First-principles data

| Formula | Space group | lab value | Theory | Result |
|---|---|---|---|---|
| trigonal sodium technetium oxide NaTc3O9 | P-3m1 | - | r2SCAN | net magnetization 0.00 μB per atom |
| monoclinic gallium sulfide Ga2S3 | Cm | Ga2S3 (Cc): cohesive energy 3.92 eV per atom (heats of formation); Ga2S3 (β): density 3.63 g/cm³ (300 K) | r2SCAN | mass per unit volume 3.55 g/cc; E_coh per atom 3.70 eV atom⁻¹ |
| orthorhombic SbSBr | Pnma | - | the Bethe-Salpeter equation (on r²SCAN's bands) | BSE binding energy of the lowest singlet exciton 0.197 eV; E(first non-dark singlet) − E(S1) 53 meV; exciton singlet–triplet splitting 118.1 meV |
| marcasite-type RuTe2 | - | RuTe2 (pyrite, Pa-3): density 9.066 g/cm³ | r²SCAN+rVV10 | mass per unit volume 8.62 g/cc; ΔE vs. competing phases -413 meV atom⁻¹; E_coh per atom 4.31 eV atom⁻¹ |